Within ωB97M-V//ωB97X-D3(BJ), gaseous Zr(NEtMe)2⁻ (doublet, anion of: bis(ethylmethylamido)zirconium) is found to have an electronic energy of the S = 3/2 state relative to the S = 1/2 state of 0.57 eV.
the transition state of the gas-phase ligand exchange Al(CH3CH(CH3)O)(CH3)2 + SiH2Cl2 → Al(CH3CH(CH3)O)(CH3)Cl + SiH2ClCH3 (singlet path) was studied in ωB97X-D3(BJ), where its forming Si–C bond length equals 2.10 Å and its MBO of the forming Si–C bond equals 0.73.
Within r2SCAN+rVV10, a hexagonal wurtzite Al0.75Sc0.25N(0001) slab between the Ta-terminated (111) surfaces of two TaC electrodes shorted together (8 cation layers thick, ordered alloy with zigzag minority-cation chains, rock-salt TaC strained to match the film, abrupt single-domain model, interface with the polarization pointing toward it) (remark: not checked against measurements) is found to have an interface distance d from the film's terminal cations to the electrode's first atomic layer of 2.33 Å, a buckling of the interfacial electrode plane of 0.07 Å, an areal Bader charge density of the nearer half of the electrode of 0.99 e/nm², an average atoms-in-molecules (AIM) charge q(N) of the film's outermost nitrogen of -2.26 e and a Δz_max of the film's N beyond its outermost cations of -0.33 Å.
Within r2SCAN ΔSCF on r2SCAN+rVV10 geometries, an O atom (in CO; bonded to C) of reacted tricarbonyl(2,3-dimethylbutadiene)ruthenium (split into C8H10O2Ru (on Mo and O) and CO (on Mo)) on Mo(110), with half a layer of O in threefold hollows (2×1) (coverage 0.89 per nm²) (remark: not checked against measurements; other products may be lower) is found to have an E_B(O 1s) + φ(adsorbate-free surface) − E_B(O 1s of gaseous Ru(dmbd)(CO)3, site bonded to C) of -2.71 eV, an initial-state part of the O 1s shift (relative to O bonded to C in gaseous Ru(dmbd)(CO)3, after adding the adsorbate-free surface's work function) of 0.25 eV and a final-state (screening) part of the O 1s shift (relative to O bonded to C in gaseous Ru(dmbd)(CO)3, after adding the adsorbate-free surface's work function) of -2.96 eV.